Calculated properties

compound	system	theory	remark	initial-state O 1s binding-energy shift (relative to its element's mean in the defect-free film) [eV]	initial-state O 1s binding-energy shift (relative to the same atom without the defect) [eV]
amorphous Ga-Zn oxide (Ga:Zn = 1:1)	O atom (bonded to 1 Ga and 2 Zn; 2.71 Å from the defect) at an O vacancy with one H 3.9 Å away (charge -1; as H on metal; the missing O was bonded to 3 Ga; the metals nearest to the vacant site are Ga at 1.3 Å, Ga at 1.5 Å, Zn at 1.8 Å, Zn at 3.2 Å and Zn at 3.3 Å)	r2SCAN meta-GGA	not checked against measurements; a learned potential made the glass; metals trap two of the electrons; without the cell's charged background, about 0.2 eV higher per unit of positive charge; with the core hole its sign may differ	-0.41	-0.10